Simulation summary

DFT (r2SCAN) gives AlAs$_3$GaIn(10$\bar{1}$0) surface [P6$_3$mc] (d$_{slab}$ = 10.6 Å) an ionization potential of 5.1 eV. DFT (PBEsol) gives L10 FeNi(110) surface [P4/mmm] (d$_{slab}$ = 7.0 Å) an average DOS within approximately ±0.2 eV of the Fermi level of 1.063 states/eV per atom, a spin polarisation of the electronic states near the Fermi level of -63.14 % and a largest on-site spin moment of 2.876 μB.